DFT results

Within DFT (r2SCAN), the Ca-Rh-In compound CaRh2In3 in Cmcm, orthorhombic is found to have a perceptual lightness L* of 75, a CIE a* of 2, a colour coordinate b* of 7 and a colour coordinate C* (CIELAB) of 7. the Nb-Ru-In compound Nb6RuIn in Pm-3, cubic was studied in DFT (r2SCAN), where its perceptual lightness L* equals 84, its CIE a* equals 1, its colour coordinate b* equals 3 and its colour coordinate C* (CIELAB) equals 3. Within DFT (r2SCAN), Ti4GaAs (titanium gallium arsenide) in P4/mcc, tetragonal is found to have a perceptual lightness L* of 78, a CIE a* of 0.00, a colour coordinate b* of 5 and a colour coordinate C* (CIELAB) of 5. the La-Pt-Ag-Al compound La2Pt3AgAl4 in P-4m2, tetragonal was studied in DFT (r2SCAN), where its perceptual lightness L* equals 80, its CIE a* equals 3, its colour coordinate b* equals 5 and its colour coordinate C* (CIELAB) equals 5.